Formula  Space group  Case  Functional  Result  expt.
Mg10N  C2/m  -  DFT-r2SCAN  shear modulus G 24 GPa; elastic modulus 61 GPa  -
SrPb2BiAuS5  #8  -  rev-vdW-DF2  total magnetic moment per atom 0.0 Bohr magnetons per atom  -
Sc3NbBe4Si4  #164  (01-14) surface plane  DFT-r2SCAN  surface energy σ 1.7 J/m²  -
CdZnSi2AsP3  #1  -  DFT-r2SCAN  cell volume per atom 21 Å³ per atom  -
silver diphosphide  #14  -  DFT-r2SCAN  mass density 4.96 g/cc; decomposition energy (negative if stable) 0 meV atom⁻¹; cohesive energy per atom 3.26 eV/atom  density 5.01 g/cm³
ScPt2Zn  #225  -  DFT-r2SCAN  cell volume per atom 16 Å³ per atom  -
MgGaAlO4  #91  -  DFT-r2SCAN  formation energy -2.8 eV/atom  -
FeNiSb6  #201  (110) surface plane, no spin  DFT-r2SCAN  surface energy σ 0.9 J/m²  -